| Crystal | Symmetry | System | Method | Result |
|---|---|---|---|---|
| wurtzite aluminum nitride | P6_3mc, No. 186 | CB electrons | r2SCAN with spin–orbit coupling | highest power factor over relaxation time (300 K) 2.3 ×10¹⁰ W/(m K² s); highest power factor over relaxation time (600 K) 6.3 ×10¹⁰ W/(m K² s); highest power factor over relaxation time (900 K) 14 ×10¹⁰ W/(m K² s) |
| Cs2Au2TiTe4 | C222 | - | r2SCAN+rVV10 | rms displacement along one axis at 298 K (Cs) 0.155 Å; rms displacement along one axis at 298 K (Au) 0.157 Å; rms displacement along one axis at 298 K (Ti) 0.107 Å; rms displacement along one axis at 298 K (Te) 0.127 Å |
| Cs4CdNi3F12 | R-3m | - | r2SCAN+U and HSE06 | highest polar longitudinal frequency 464 cm-1 |
| tetragonal BeSiSb2 | I-42d, No. 122 | - | r2SCAN+rVV10 and r2SCAN | elastic constant (C11) 109 GPa; elastic constant (C12) 42.9 GPa; elastic constant (C13) 41.6 GPa; elastic constant (C33) 109 GPa; elastic constant (C44) 54.7 GPa; elastic constant (C66) 55.5 GPa |